Relaxed structures from a DFT study of these cases:
- O on N's site with added H near the interface of Al2O3 on GaN(0001)
- O on N's site near the interface of Al2O3 on GaN(0001)

They can include metastable forms and reference structures, such as a clean host or a free molecule. Learned potentials proposed many of the starting structures, and made any amorphous part.

A periodic cell (Al52Ga75H5N74O80, charge +1, net moment 1 μB), relaxed in HSE06:
286
Lattice="11.4785 0 0 -0.4415 11.47 0 -0.3313 -0.3754 23.6772" pbc="T T T"
N 7.86 5.501 0.036
N 0.796 10.095 0.038
N 8.739 2.46 0.114
N 2.525 4.008 0.082
N 10.956 4.789 0.13
N 6.539 0.176 0.237
N 0.337 1.692 0.197
N 4.751 6.27 0.162
N 6.963 8.56 0.152
N 3.906 9.369 0.188
N 1.685 7.066 0.256
N 10.048 7.837 0.284
N 9.158 10.895 0.281
Ga 5.162 1.489 0.676
Ga 2.159 2.197 0.704
Ga 7.354 3.742 0.675
Ga 4.314 4.472 0.746
Ga 2.547 10.632 0.745
Ga 10.474 3.01 0.772
Ga 1.227 5.247 0.805
Ga 9.575 6.009 0.797
Ga 6.556 6.755 0.769
Ga 3.483 7.576 0.816
Ga 0.343 8.362 0.831
Ga 5.669 9.833 0.829
Ga 10.967 11.342 0.8
Ga 8.3 0.734 0.852
Ga 8.686 9.089 0.879
N 5.184 1.446 2.667
N 2.111 2.203 2.675
N 10.498 2.974 2.723
N 7.394 3.732 2.677
N 4.307 4.493 2.711
N 1.226 5.265 2.747
N 9.607 6.019 2.748
N 6.529 6.791 2.731
N 2.54 10.625 2.71
N 10.95 11.377 2.742
N 8.285 0.695 2.779
N 3.437 7.566 2.757
N 0.351 8.334 2.768
N 8.72 9.095 2.803
N 5.647 9.858 2.765
Ga 3.432 0.939 3.342
Ga 5.638 3.218 3.332
Ga 6.506 0.189 3.368
Ga 0.351 1.7 3.356
Ga 8.722 2.486 3.37
Ga 2.55 3.977 3.354
Ga 10.935 4.752 3.377
Ga 7.837 5.501 3.358
Ga 4.763 6.274 3.353
Ga 1.671 7.048 3.387
Ga 10.053 7.806 3.381
Ga 6.954 8.571 3.403
Ga 3.869 9.361 3.369
Ga 0.794 10.117 3.395
Ga 9.175 10.887 3.396
N 6.512 0.182 5.322
N 3.422 0.935 5.306
N 0.343 1.693 5.317
N 8.73 2.467 5.332
N 5.638 3.222 5.299
N 2.541 3.978 5.317
N 10.932 4.747 5.333
N 7.842 5.515 5.316
N 4.757 6.287 5.313
N 1.66 7.042 5.344
N 10.052 7.807 5.335
N 3.865 9.359 5.327
N 0.78 10.108 5.342
N 9.175 10.881 5.348
N 6.96 8.588 5.351
Ga 4.314 4.497 5.923
Ga 6.528 6.796 5.947
Ga 3.435 7.568 5.931
Ga 11.381 -0.085 5.982
Ga 8.278 0.679 5.966
Ga 5.183 1.446 5.951
Ga 2.1 2.197 5.967
Ga 10.5 2.961 5.968
Ga 7.399 3.736 5.952
Ga 1.216 5.247 5.955
Ga 9.604 6.023 5.958
Ga 0.331 8.325 5.962
Ga 8.738 9.091 5.972
Ga 5.633 9.873 5.961
Ga 2.54 10.63 5.967
N -0.088 -0.102 7.942
N 8.275 0.664 7.929
N 5.168 1.448 7.908
N 2.092 2.195 7.938
N 10.507 2.95 7.933
N 7.402 3.737 7.912
N 4.311 4.511 7.88
N 1.205 5.244 7.942
N 9.6 6.019 7.917
N 6.533 6.815 7.902
N 3.421 7.573 7.904
N 0.333 8.312 7.932
N 8.756 9.086 7.929
N 5.627 9.886 7.921
N 2.525 10.628 7.925
Ga 8.729 2.448 8.531
Ga 5.627 3.226 8.512
Ga 2.566 3.976 8.525
Ga 4.766 6.299 8.478
Ga 1.657 7.039 8.451
Ga 6.971 8.617 8.518
Ga 3.858 9.371 8.526
Ga 6.496 0.206 8.584
Ga 3.418 0.929 8.581
Ga 0.335 1.664 8.605
Ga 10.891 4.742 8.566
Ga 7.836 5.526 8.552
Ga 10.054 7.784 8.582
Ga 0.78 10.084 8.596
Ga 9.182 10.876 8.575
N 4.768 6.337 10.423
N 8.731 2.45 10.472
N 5.616 3.248 10.457
N 2.597 3.983 10.495
N 7.807 5.529 10.524
O 1.666 7 10.534
N 10.067 7.747 10.546
N 6.98 8.666 10.459
N 3.845 9.377 10.484
N 9.202 10.882 10.528
N 6.453 0.263 10.565
N 3.39 0.92 10.556
N 0.326 1.627 10.602
N 10.862 4.737 10.554
N 0.794 10.011 10.567
Ga 7.392 3.713 11.035
Ga 1.191 5.15 11.022
Ga 3.497 7.598 11.026
Ga 10.464 2.914 11.133
Ga 4.369 4.567 11.066
Ga 6.521 6.869 11.073
Ga 8.763 9.109 11.098
Ga 5.631 9.919 11.086
Ga 8.274 0.675 11.178
Ga 5.094 1.548 11.22
Ga 2.093 2.206 11.156
Ga 2.52 10.606 11.206
Ga 9.528 6.015 11.281
Ga 0.288 8.279 11.3
Ga -0.525 11.272 11.284
H 8.351 0.647 12.718
O 6.58 7.374 12.847
O 7.337 3.327 12.866
O 4.889 4.856 12.863
O 1.127 5.016 12.858
O 9.083 8.947 12.928
O 5.304 9.906 12.904
O 4.617 2.13 13.042
O 1.834 2.432 12.987
O 3.775 7.463 12.967
O 10.421 2.985 13.077
O 9.037 6.119 13.147
O -0.236 10.687 13.077
O 2.568 10.775 13.101
O 0.256 7.838 13.193
H 3.073 7.95 13.426
Al 5.685 3.402 13.714
Al 8.162 7.653 13.677
Al 0.554 3.534 13.791
Al 8.769 2.883 13.867
Al 5.384 8.331 13.888
Al 0.807 6.34 13.978
Al 4.154 10.807 13.981
Al 10.571 9.209 14.089
Al 4.05 5.771 14.152
Al 1.13 11.154 14.29
Al 3.006 2.414 14.35
O 8.656 1.337 14.761
O 2.408 6.246 14.803
O -0.296 5.196 14.851
Al 9.328 5.72 14.938
O 6.982 8.601 14.876
O 5.56 0.434 14.957
O 4.094 3.953 14.963
O 4.233 9.338 14.997
O 0.429 0.8 15.139
O 5.107 6.828 15.068
O 9.646 7.624 15.11
O 3.104 0.773 15.16
O 6.576 2.988 15.239
O 8.936 4.001 15.166
O 0.721 9.65 15.237
O 9.454 10.255 15.214
O 1.473 3.12 15.3
Al 10.161 0.511 15.373
Al 7.027 1.16 15.57
O 7.523 5.93 15.652
Al 7.99 9.625 15.954
Al 6.525 7.302 16.174
Al 7.451 4.212 16.299
Al 4.517 0.843 16.466
O 7.267 11.078 16.541
Al 0.694 1.999 16.589
Al 2.367 6.518 16.565
Al 4.35 4.038 16.748
Al -0.177 5.076 16.657
Al 4.062 9.145 16.711
O 10.377 1.467 16.819
O 9.702 5.811 16.942
O 0.689 6.535 16.91
O 2.559 8.235 16.87
Al 0.961 9.136 16.901
Al 9.635 7.6 17.05
O 7.976 8.257 17.091
O 6.158 1.413 17.175
O 3.849 2.41 17.201
O 5.931 4.559 17.393
O 3.217 5.258 17.441
O 5.325 8.037 17.365
O 10.752 8.933 17.434
O 3.981 10.765 17.44
O 0.056 3.561 17.475
O 8.514 3.807 17.764
Al 9.577 2.45 18.005
Al 7.162 0.354 18.059
O 1.566 1.405 18.085
O 1.548 9.878 18.476
O 8.514 1.178 18.725
Al 9.059 5.348 18.698
Al 3.288 2.325 18.899
O 9.703 7.206 18.976
Al 5.07 7.687 19.093
Al 10.288 9.344 19.12
Al 1.549 0.003 19.207
Al 5.89 4.647 19.235
O 5.914 10.799 19.239
O 2.142 3.68 19.338
O -0.62 11.056 19.306
Al 0.322 3.484 19.372
O 10.726 4.967 19.399
Al 2.93 5.325 19.4
O 4.647 6.023 19.444
O 3.744 8.834 19.4
O 8.692 10.133 19.366
Al 4.097 10.673 19.362
O 10.576 2.212 19.479
O 1.679 6.655 19.456
O 3.407 0.625 19.581
O 4.791 3.277 19.648
Al 1.939 8.462 19.648
Al 9.867 0.522 19.684
O 7.546 5.202 19.709
Al -0.196 6.67 19.801
O 6.502 8.113 19.945
Al 7.121 9.701 19.877
O 0.11 8.507 20.066
O 1.59 -0.266 21.132
O 6.734 2.11 21.336
O 0.54 3.642 21.299
O 3.045 5.136 21.307
O 3.974 10.632 21.316
O 9.32 0.644 21.408
O 5.805 4.775 21.51
O 10.77 6.313 21.535
O 2.038 8.667 21.462
O 3.412 2.29 21.567
Al 5.231 2.941 21.553
O 8.971 3.862 21.585
O 7.248 9.768 21.641
Al 3.168 0.469 21.687
Al 7.608 5.134 21.657
O 8.02 6.927 21.726
O 4.826 7.654 21.735
O 10.036 9.272 21.737
Al 0.482 9.609 21.771
Al 8.341 2.145 21.907
Al 2.237 3.642 21.871
Al 10.612 4.52 21.93
Al 6.634 8.078 21.895
Al 4.48 5.903 21.977
Al 3.661 9.016 22.014
Al 9.631 7.53 22.136
Al 8.772 10.487 22.14
H 6.245 -0.23 22.895
H -0.017 1.296 22.855
H 1.351 6.714 22.915
N 3.094 0.515 23.657
N 5.262 2.87 23.652

A periodic cell (Al52Ga75H4N74O80, net moment 1 μB), relaxed in r2SCAN:
285
Lattice="11.4785 0 0 -0.4415 11.47 0 -0.3313 -0.3754 23.6772" pbc="T T T"
N 7.861 5.5 0.03
N 0.794 10.092 0.03
N 8.74 2.459 0.104
N 2.526 4.007 0.074
N 10.954 4.788 0.116
N 6.964 8.557 0.145
N 6.541 0.176 0.227
N 0.337 1.689 0.179
N 4.751 6.268 0.16
N 1.685 7.065 0.243
N 3.908 9.369 0.184
N 10.045 7.837 0.285
N 9.155 10.892 0.28
Ga 5.161 1.486 0.669
Ga 2.159 2.194 0.693
Ga 7.356 3.74 0.67
Ga 4.315 4.47 0.741
Ga 2.546 10.631 0.737
Ga 8.301 0.735 0.848
Ga 10.476 3.009 0.759
Ga 1.224 5.245 0.792
Ga 9.575 6.007 0.793
Ga 6.558 6.754 0.766
Ga 3.484 7.576 0.809
Ga 0.343 8.36 0.825
Ga 5.672 9.832 0.822
Ga 10.966 11.34 0.792
Ga 8.684 9.087 0.881
N 5.188 1.444 2.659
N 2.113 2.199 2.661
N 10.503 2.969 2.709
N 7.398 3.731 2.669
N 4.314 4.49 2.699
N 1.229 5.263 2.732
N 9.61 6.018 2.74
N 6.535 6.791 2.724
N 3.441 7.565 2.745
N 2.543 10.626 2.699
N 10.954 11.377 2.734
N 8.29 0.694 2.775
N 0.355 8.334 2.758
N 8.724 9.094 2.803
N 5.653 9.858 2.757
Ga 3.434 0.937 3.337
Ga 5.643 3.217 3.328
Ga 2.555 3.973 3.339
Ga 4.767 6.272 3.345
Ga 6.51 0.187 3.366
Ga 0.355 1.699 3.353
Ga 8.729 2.486 3.366
Ga 10.936 4.748 3.366
Ga 7.841 5.501 3.356
Ga 1.675 7.046 3.377
Ga 10.058 7.804 3.379
Ga 6.959 8.57 3.404
Ga 3.872 9.362 3.36
Ga 0.799 10.116 3.392
Ga 9.181 10.886 3.397
N 6.521 0.18 5.316
N 3.427 0.934 5.298
N 0.35 1.691 5.313
N 8.741 2.467 5.323
N 5.647 3.223 5.289
N 2.553 3.971 5.291
N 10.929 4.743 5.314
N 7.849 5.516 5.31
N 4.766 6.285 5.296
N 1.666 7.038 5.323
N 10.06 7.805 5.328
N 6.969 8.587 5.348
N 3.87 9.361 5.31
N 0.789 10.108 5.335
N 9.188 10.879 5.346
Ga 5.189 1.447 5.945
Ga 7.409 3.737 5.949
Ga 4.318 4.499 5.917
Ga 1.222 5.238 5.928
Ga 6.531 6.794 5.95
Ga 3.441 7.567 5.921
Ga -0.083 -0.087 5.992
Ga 8.291 0.679 5.961
Ga 2.108 2.199 5.968
Ga 10.51 2.961 5.973
Ga 9.613 6.024 5.959
Ga 0.343 8.322 5.962
Ga 8.75 9.088 5.977
Ga 5.636 9.868 5.959
Ga 2.548 10.627 5.97
N 8.296 0.667 7.915
N 5.177 1.452 7.894
N 2.102 2.195 7.932
N 10.516 2.946 7.936
N 7.416 3.741 7.9
N 4.315 4.515 7.865
N 1.205 5.203 7.877
N 9.611 6.024 7.914
N 6.541 6.813 7.898
N 3.441 7.577 7.867
N 0.347 8.313 7.915
N 8.773 9.085 7.931
N 5.633 9.881 7.909
N 2.536 10.626 7.924
N -0.066 -0.101 7.952
Ga 8.738 2.451 8.537
Ga 5.635 3.238 8.499
Ga 2.57 3.981 8.527
Ga 4.763 6.306 8.486
Ga 1.674 7.004 8.485
Ga 6.982 8.616 8.515
Ga 3.861 9.356 8.534
Ga 6.513 0.204 8.553
Ga 3.426 0.93 8.579
Ga 0.353 1.668 8.621
Ga 10.91 4.747 8.561
Ga 7.847 5.53 8.554
Ga 10.085 7.785 8.593
Ga 0.798 10.068 8.612
Ga 9.199 10.878 8.577
N 5.631 3.269 10.428
N 4.773 6.341 10.418
N 6.489 0.264 10.503
N 3.4 0.938 10.538
N 8.743 2.463 10.477
N 2.599 4.003 10.499
N 10.883 4.761 10.544
N 7.82 5.543 10.521
N 6.994 8.673 10.451
N 3.855 9.389 10.483
N 9.222 10.894 10.527
N 0.349 1.646 10.623
N 10.095 7.762 10.56
N 0.809 10.017 10.587
Ga 7.394 3.728 11.048
Ga 1.22 5.224 11.014
Ga 10.477 2.939 11.14
Ga 4.378 4.571 11.07
Ga 6.522 6.877 11.079
O 1.73 7.076 11.094
Ga 3.555 7.631 11.149
Ga 8.774 9.12 11.101
Ga 5.645 9.939 11.062
Ga 8.284 0.681 11.176
Ga 5.147 1.537 11.169
Ga 2.124 2.228 11.203
Ga 2.542 10.63 11.214
Ga 9.54 6.026 11.281
Ga -0.509 11.288 11.298
Ga 0.297 8.309 11.371
H 8.315 0.626 12.71
O 1.065 5.007 12.843
O 6.613 7.39 12.845
O 4.782 1.963 12.941
O 7.313 3.382 12.873
O 4.775 4.8 12.913
O 3.945 7.54 12.931
O 9.078 8.984 12.933
O 5.361 10.008 12.881
O 1.833 2.45 13.044
O 10.384 3 13.08
O 9.052 6.137 13.143
O -0.238 10.71 13.092
O 2.569 10.842 13.101
O 0.178 7.88 13.247
Al 5.602 3.328 13.743
Al 8.166 7.681 13.679
Al 0.497 3.576 13.797
Al 5.338 8.396 13.828
Al 8.719 2.91 13.885
Al 4.045 6.081 13.934
Al 0.833 6.375 13.933
Al 4.183 10.889 13.937
Al 10.564 9.226 14.106
Al 1.136 11.167 14.313
Al 2.846 2.419 14.522
O 2.429 6.211 14.747
O 8.64 1.339 14.754
O -0.294 5.244 14.842
Al 9.343 5.739 14.927
O 6.972 8.626 14.869
O 5.519 0.49 15.009
O 4.117 3.62 14.993
O 4.278 9.431 14.983
O 5.094 6.851 15.093
O 9.621 7.637 15.12
O 0.4 0.815 15.153
O 3.024 0.768 15.23
O 6.643 2.99 15.227
O 8.973 4.02 15.188
O 9.437 10.262 15.235
O 0.71 9.669 15.255
Al 10.134 0.521 15.37
O 1.361 3.161 15.361
Al 7.011 1.186 15.593
O 7.535 5.947 15.67
Al 7.957 9.65 15.961
Al 6.507 7.322 16.148
Al 7.458 4.227 16.295
Al 4.485 0.855 16.501
Al 2.425 6.508 16.499
Al 0.624 1.986 16.631
Al -0.151 5.078 16.64
O 7.239 11.104 16.561
Al 4.342 3.979 16.725
Al 4.075 9.171 16.669
O 10.323 1.45 16.845
O 2.589 8.233 16.839
O 0.752 6.513 16.904
Al 0.978 9.115 16.898
O 9.734 5.833 16.972
Al 9.614 7.617 17.035
O 7.965 8.284 17.105
O 6.137 1.454 17.208
O 3.808 2.386 17.28
O 5.92 4.533 17.374
O 3.227 5.231 17.411
O 5.33 8.07 17.362
O 10.767 8.908 17.441
O -0.008 3.564 17.51
O 3.971 10.768 17.462
O 8.501 3.827 17.777
Al 9.555 2.466 18.031
Al 7.135 0.382 18.082
O 1.502 1.397 18.111
O 1.556 9.865 18.481
Al 9.059 5.366 18.701
O 8.487 1.197 18.761
Al 3.304 2.333 18.973
O 9.694 7.232 19.012
Al 5.068 7.686 19.073
Al 10.265 9.311 19.124
Al 1.527 -0.011 19.207
Al 5.89 4.646 19.203
O 2.133 3.686 19.344
O 5.9 10.805 19.253
O -0.634 11.028 19.312
Al 0.309 3.475 19.384
Al 2.923 5.331 19.371
O 4.644 6.019 19.424
O 3.742 8.822 19.426
O 8.675 10.132 19.351
Al 4.085 10.664 19.361
O 10.56 2.204 19.504
O 10.706 4.967 19.452
O 1.671 6.652 19.462
O 3.39 0.615 19.599
Al 9.856 0.508 19.678
O 4.808 3.276 19.669
O 7.533 5.217 19.706
Al 1.94 8.455 19.655
Al -0.196 6.674 19.819
O 6.498 8.101 19.939
Al 7.107 9.696 19.864
O 0.113 8.511 20.082
O 1.577 -0.271 21.137
O 6.73 2.088 21.335
O 0.535 3.627 21.307
O 3.04 5.142 21.299
O 3.975 10.63 21.322
O 9.32 0.634 21.411
O 3.402 2.293 21.547
O 5.803 4.776 21.525
O 2.038 8.659 21.473
Al 5.239 2.943 21.554
O 8.96 3.861 21.575
Al 7.601 5.136 21.649
O 10.784 6.324 21.558
O 7.236 9.767 21.634
Al 3.162 0.465 21.675
O 8.02 6.925 21.723
O 4.827 7.648 21.738
O 10.02 9.269 21.733
Al 0.473 9.599 21.763
Al 8.344 2.137 21.894
Al 2.233 3.649 21.864
Al 10.606 4.523 21.911
Al 6.631 8.075 21.886
Al 4.476 5.901 21.976
Al 3.665 9.011 22.009
Al 9.627 7.532 22.138
Al 8.76 10.484 22.14
H -0.015 1.29 22.835
H 6.247 -0.228 22.883
H 1.351 6.717 22.9
N 3.094 0.514 23.645
N 5.262 2.867 23.641

A periodic cell (Al52Ga75H4N74O80, charge -1), relaxed in r2SCAN:
285
Lattice="11.4785 0 0 -0.4415 11.47 0 -0.3313 -0.3754 23.6772" pbc="T T T"
N 7.849 5.497 0.031
N 0.789 10.09 0.04
N 8.728 2.454 0.11
N 2.522 4.008 0.053
N 10.942 4.785 0.098
N 6.952 8.557 0.148
N 6.527 0.169 0.231
N 0.326 1.685 0.178
N 4.741 6.266 0.167
N 1.673 7.063 0.243
N 3.893 9.363 0.176
N 10.03 7.837 0.3
N 9.142 10.895 0.286
Ga 5.147 1.483 0.666
Ga 2.149 2.198 0.682
Ga 7.344 3.739 0.671
Ga 4.303 4.466 0.738
Ga 2.537 10.625 0.742
Ga 10.467 3.009 0.754
Ga 1.214 5.238 0.778
Ga 9.565 6.001 0.791
Ga 6.547 6.75 0.771
Ga 3.47 7.572 0.812
Ga 0.331 8.357 0.831
Ga 5.653 9.824 0.826
Ga 10.957 11.336 0.798
Ga 8.286 0.731 0.854
Ga 8.67 9.088 0.889
N 5.171 1.436 2.659
N 2.099 2.191 2.653
N 10.487 2.96 2.703
N 7.382 3.726 2.669
N 4.299 4.486 2.697
N 1.212 5.253 2.722
N 9.592 6.012 2.739
N 6.516 6.784 2.73
N 3.424 7.557 2.745
N 2.528 10.612 2.706
N 10.941 11.365 2.738
N 8.271 0.684 2.78
N 0.339 8.325 2.762
N 8.706 9.087 2.81
N 5.632 9.846 2.763
Ga 3.416 0.927 3.338
Ga 5.626 3.211 3.33
Ga 2.54 3.964 3.336
Ga 6.49 0.176 3.371
Ga 0.341 1.69 3.35
Ga 8.711 2.48 3.365
Ga 10.92 4.741 3.363
Ga 7.824 5.495 3.363
Ga 4.747 6.268 3.357
Ga 1.658 7.035 3.38
Ga 10.044 7.796 3.388
Ga 6.941 8.561 3.415
Ga 3.852 9.345 3.379
Ga 0.783 10.102 3.406
Ga 9.167 10.877 3.403
N 6.498 0.164 5.321
N 3.406 0.915 5.297
N 0.331 1.675 5.306
N 8.717 2.458 5.318
N 5.627 3.215 5.289
N 2.538 3.956 5.283
N 10.901 4.73 5.303
N 7.822 5.509 5.315
N 4.737 6.281 5.309
N 1.643 7.021 5.315
N 10.046 7.796 5.335
N 3.844 9.334 5.328
N 0.769 10.085 5.348
N 9.171 10.865 5.348
N 6.949 8.573 5.359
Ga 5.165 1.439 5.942
Ga 4.297 4.493 5.927
Ga 1.2 5.224 5.926
Ga 8.276 0.668 5.957
Ga 2.088 2.187 5.964
Ga 10.49 2.947 5.966
Ga 7.389 3.728 5.957
Ga 9.59 6.015 5.964
Ga 6.501 6.782 5.97
Ga 3.395 7.541 5.972
Ga 0.334 8.29 6.001
Ga 8.733 9.074 5.988
Ga 5.609 9.849 5.971
Ga 2.527 10.608 5.984
Ga 10.938 11.367 5.999
N 1.172 5.159 7.832
N 8.283 0.654 7.904
N 5.153 1.447 7.885
N 2.082 2.171 7.921
N 10.49 2.918 7.919
N 7.394 3.731 7.909
N 4.299 4.511 7.874
N 9.578 6.018 7.912
N 6.503 6.801 7.92
N 3.37 7.538 7.913
N 0.338 8.269 7.942
N 8.748 9.072 7.941
N 5.599 9.859 7.92
N 2.514 10.603 7.937
N -0.085 -0.124 7.956
Ga 6.497 0.197 8.518
Ga 8.721 2.438 8.543
Ga 5.611 3.231 8.508
Ga 2.542 3.965 8.513
Ga 10.883 4.724 8.539
Ga 4.717 6.307 8.531
Ga 6.96 8.602 8.53
Ga 3.402 0.914 8.577
Ga 0.332 1.652 8.621
Ga 7.821 5.524 8.572
Ga 10.069 7.774 8.611
Ga 3.819 9.312 8.555
Ga 0.772 10.031 8.621
Ga 9.181 10.864 8.588
Ga 1.607 6.907 8.69
N 6.495 0.28 10.446
N 5.614 3.263 10.443
N 3.381 0.945 10.532
N 8.739 2.462 10.478
N 2.589 4.01 10.473
N 10.846 4.76 10.495
N 7.79 5.548 10.542
N 4.736 6.359 10.479
N 6.97 8.675 10.469
N 3.829 9.381 10.511
N 9.207 10.888 10.537
N 0.334 1.644 10.619
N 10.081 7.768 10.578
N 0.788 10.009 10.598
Ga 1.243 5.413 10.824
Ga 5.626 9.978 11.011
Ga 5.145 1.51 11.129
Ga 10.483 2.968 11.138
Ga 7.386 3.72 11.055
Ga 4.349 4.565 11.073
Ga 6.505 6.885 11.123
Ga 8.755 9.119 11.138
Ga 8.275 0.686 11.177
Ga 2.1 2.264 11.187
Ga 2.515 10.64 11.217
Ga -0.084 -0.176 11.315
Ga 9.542 6.013 11.274
Ga 3.547 7.657 11.283
Ga 0.292 8.313 11.414
O 1.816 7.166 11.844
H 8.279 0.619 12.71
O 0.974 4.964 12.664
O 5.382 10.243 12.825
O 7.314 3.33 12.871
O 4.83 4.755 12.925
O 6.634 7.434 12.894
O 4.87 1.759 12.963
O 1.862 2.463 13.029
O 4.17 7.629 13.031
O 8.993 9.024 12.978
O 10.392 2.998 13.08
O 9.064 6.129 13.142
O -0.284 10.744 13.124
O 2.536 10.845 13.087
O -0.009 7.908 13.261
Al 1.012 6.466 13.593
Al 8.187 7.649 13.731
Al 5.432 8.706 13.74
Al 5.621 3.231 13.752
Al 0.507 3.656 13.761
Al 8.74 2.926 13.894
Al 4.187 6.106 13.923
Al 4.157 11.194 13.907
Al 10.518 9.234 14.133
Al 1.133 11.088 14.334
Al 2.818 2.39 14.525
O 2.499 6.179 14.554
O 8.698 1.358 14.78
O -0.163 5.299 14.78
Al 9.496 5.752 14.901
O 6.888 8.621 14.929
O 4.362 9.597 14.934
O 4.159 3.498 14.975
O 5.615 0.563 15.084
O 9.548 7.657 15.126
O 3.148 0.731 15.165
O 6.706 3.014 15.233
O 8.994 4.079 15.159
O 0.691 9.575 15.234
O 0.487 0.766 15.252
O 1.375 3.159 15.323
O 9.423 10.288 15.282
Al 10.2 0.544 15.395
O 4.866 6.558 15.478
Al 7.097 1.234 15.655
O 7.538 6.001 15.716
Al 7.935 9.657 15.993
Al 6.425 7.297 16.195
Al 7.485 4.282 16.273
Al 2.754 6.589 16.277
Al 4.569 0.925 16.531
Al 0.081 5.251 16.575
Al 4.162 9.313 16.618
O 7.259 11.124 16.613
Al 0.668 2.077 16.652
Al 4.36 4.014 16.682
O 0.962 6.772 16.704
O 2.769 8.295 16.736
O 10.362 1.609 16.806
Al 0.995 8.773 16.8
O 9.9 5.858 16.933
Al 9.554 7.605 17.041
O 7.944 8.314 17.149
O 6.212 1.528 17.271
O 3.836 2.417 17.285
O 5.937 4.523 17.376
O 3.179 5.218 17.362
O 5.368 8.2 17.388
O 10.757 8.842 17.417
O 0.206 3.74 17.504
O 4.034 10.848 17.501
O 8.539 3.879 17.751
Al 9.516 2.482 18.039
Al 7.143 0.391 18.127
O 1.554 1.437 18.115
O 1.535 9.775 18.424
Al 9.09 5.37 18.702
O 8.519 1.197 18.777
Al 3.306 2.334 18.968
O 9.652 7.169 19.008
Al 10.329 9.38 19.049
Al 1.582 -0.049 19.12
Al 5.057 7.717 19.064
Al 5.889 4.644 19.19
O -0.6 11.083 19.223
Al 2.906 5.361 19.309
O 5.938 10.798 19.296
Al 0.344 3.518 19.359
O 2.172 3.697 19.394
O 4.633 6.034 19.365
O 1.618 6.655 19.424
O 8.73 10.137 19.379
Al 4.119 10.668 19.393
O 10.589 2.245 19.451
O 10.691 4.956 19.523
O 3.736 8.836 19.471
O 3.396 0.599 19.597
Al 1.918 8.458 19.644
Al 9.907 0.54 19.686
O 4.828 3.264 19.679
O 7.537 5.197 19.705
Al -0.239 6.689 19.845
O 6.495 8.09 19.946
Al 7.157 9.663 19.85
O 0.07 8.523 20.081
O 1.573 -0.3 21.109
O 6.73 2.072 21.342
O 0.537 3.621 21.305
O 3.033 5.178 21.286
O 3.973 10.634 21.342
O 9.355 0.651 21.413
O 3.403 2.286 21.543
Al 5.239 2.937 21.542
O 5.793 4.783 21.523
O 2.015 8.636 21.47
O 8.949 3.853 21.578
Al 7.593 5.136 21.637
O 10.78 6.344 21.584
O 7.258 9.756 21.627
Al 3.143 0.459 21.668
O 8.015 6.925 21.73
O 4.824 7.644 21.742
Al 2.24 3.662 21.826
O 10.029 9.278 21.779
Al 0.463 9.593 21.77
Al 8.341 2.137 21.904
Al 10.602 4.524 21.877
Al 6.624 8.075 21.888
Al 4.467 5.902 21.986
Al 3.647 9.001 21.993
Al 8.767 10.492 22.143
Al 9.615 7.544 22.155
H -0.029 1.286 22.835
H 6.231 -0.237 22.887
H 1.339 6.721 22.9
N 3.079 0.509 23.643
N 5.254 2.863 23.64
